Calculated properties

BaMg<sub>2</sub>Au (space group Cmcm, #63) | r2SCAN meta-GGA | mean Bader charge (Ba) 1.09 e | mean Bader charge (Mg) 0.95 e | mean Bader charge (Au) -2.99 e
Np(HF<sub>2</sub>)F<sub>4</sub> (space group C2/m, #12) | r2SCAN+rVV10 | volume 13 Å³ per atom
YbCd<sub>3</sub>O<sub>4</sub> (space group Cmmm, #65) | r2SCAN meta-GGA | absorption of a small sphere in water (400 to 700 nm) 3.0 μm²/μm³ | absorption of a small sphere in water (700 to 1350 nm) 21 μm²/μm³
Ti<sub>2</sub>RhPdAl<sub>2</sub> (space group P-6m2, #187) | r2SCAN meta-GGA | unscreened plasma energy of free electrons 3.37 eV | least unscreened plasma energy over polarisations 3.26 eV | lowest plasmon 17.82 eV | plasmonic quality −ε1/ε2 at 633 nm 0.28 | sunlight absorbed by an opaque piece 39 % | daylight through a 10 nm film 24 %
Ti<sub>2</sub>Ir<sub>2</sub>BiSb (space group Pm, #6) | r2SCAN meta-GGA | mean Bader charge (Ti) 1.50 e | mean Bader charge (Ir) -1.65 e | mean Bader charge (Bi) 0.11 e | mean Bader charge (Sb) 0.20 e
Rb<sub>2</sub>Ba(CO<sub>3</sub>)<sub>2</sub> (space group R-3m, #166) | r2SCAN meta-GGA | distance to the next valence band 0.00 eV
Ho<sub>2</sub>NiSn<sub>6</sub> (space group Cmmm, #65) | r2SCAN meta-GGA | reflectance (450 nm) 54 % | reflectance (550 nm) 57 % | reflectance (633 nm) 61 % | reflectance (650 nm) 62 %
Ni<sub>2</sub>SbO<sub>3</sub> (space group P-1, #2) | r2SCAN+U | elastic constant (C44) 30.4 GPa | elastic constant (C55) 39.4 GPa | elastic constant (C66) 55.6 GPa | elastic constant (C14) 0.5 GPa | elastic constant (C15) -22.4 GPa | elastic constant (C16) -5.4 GPa
Ba<sub>2</sub>SrGa<sub>2</sub> (space group Immm, #71) | r2SCAN meta-GGA | field gradient Vzz (Ba) 5.00 ×10²¹ V/m² | field gradient's asymmetry (Ba) 0.17 | quadrupole coupling size (Ba) 28.5 MHz | highest NQR line (Ba) 14.3 MHz | field gradient Vzz (Sr) 8.96 ×10²¹ V/m² | field gradient's asymmetry (Sr) 0.52
Ta<sub>3</sub>NbGa<sub>2</sub>C<sub>2</sub> (space group P3m1, #156) | r2SCAN meta-GGA | volume 14 Å³ per atom
BaSn2Ge2 (space group I4/mmm) | r2SCAN meta-GGA | field gradient Vzz (Ge) 1.35 ×10²¹ V/m² | field gradient's asymmetry (Ge) 0.00 | quadrupole coupling size (Ge) 6.41 MHz | highest NQR line (Ge) 1.07 MHz
La<sub>2</sub>CuZn<sub>2</sub> (space group C2/m, #12) | r2SCAN meta-GGA | states at the Fermi level 0.72 per eV per atom
Sr<sub>2</sub>MgAg<sub>2</sub> (space group P4/mbm, #127) | r2SCAN meta-GGA | interband ε2 (3 eV) 4.1 | interband ε2 (5 eV) 2.1
Pb<sub>2</sub>ScInS<sub>5</sub> (space group Cmc2<sub>1</sub>, #36) | r2SCAN meta-GGA | mean Bader basin volume (Pb) 24.9 Å³ | mean Bader basin volume (Sc) 10.4 Å³ | mean Bader basin volume (In) 17.5 Å³ | mean Bader basin volume (S) 28.1 Å³
Bi2CuO3(SO4) (space group C2/c) | HSE06 hybrid DFT | sizes of the largest moments within atomic spheres (Cu) 0.74 μB | sizes of the largest moments within atomic spheres (O) 0.11 μB
HfNi<sub>15</sub>Sn<sub>4</sub> (space group P4/mmm, #123) | r2SCAN meta-GGA | states at the Fermi level 0.44 per eV per atom
Sr<sub>2</sub>Au<sub>2</sub>SbAs (space group P-6m2, #187) | r2SCAN+rVV10 | elastic constant (C11) 144 GPa | elastic constant (C12) 67.5 GPa | elastic constant (C13) 25.9 GPa | elastic constant (C33) 74.4 GPa | elastic constant (C44) 27.9 GPa
PdCuZn<sub>6</sub> (space group C2/m, #12) | r2SCAN meta-GGA | mean Bader basin volume (Pd) 17.8 Å³ | mean Bader basin volume (Cu) 13.4 Å³ | mean Bader basin volume (Zn) 13.3 Å³
K2CdZr(C2O4)4·8H2O (space group I-4) | r2SCAN+rVV10 shifted to the HSE06 gap | refractive index at long wavelengths 1.58 | electronic permittivity 2.51 | refractive index at 589 nm 1.60 | birefringence at long wavelengths 0.011 | birefringence at 589 nm 0.015 | Abbe number 48
SrSb<sub>2</sub> (space group Cmm2, #35) | r2SCAN+rVV10 | unscreened plasma energy of free electrons 2.08 eV | lowest plasmon 13.59 eV | sunlight absorbed by an opaque piece 53 % | daylight through a 10 nm film 25 % | width of hyperbolic range 0.00 eV | mean interband ε2 from 800 to 2500 nm 19
Y<sub>5</sub>PtIn<sub>4</sub> (space group P4/mmm, #123) | r2SCAN meta-GGA | log moment slope with log volume -0.06 | hydrostatic bulk modulus 67.4 GPa
Ba3Lu2WO9 (space group P-3m1) | r2SCAN meta-GGA | calculated least direct gap with spin-orbit coupling 2.37 eV
CaScGe<sub>2</sub> (space group Amm2, #38) | r2SCAN meta-GGA | states at the Fermi level 0.57 per eV per atom
Ba4O3 (space group R-3m) | r2SCAN+rVV10 | width of hyperbolic range 0.22 eV | mean interband ε2 from 800 to 2500 nm 8.6